At the r²SCAN level, S on the W site at the (114)[1-10] symmetric tilt grain boundary in C11b WSi2 (substituting on the most open W site, one solute atom per 0.82 nm²) (remark: not checked against measurements; the solute relaxes over 1 Å off that site) shows a segregation energy E_seg (zero: solute substituting in bulk WSi2, negative: bound) of -2.27 eV.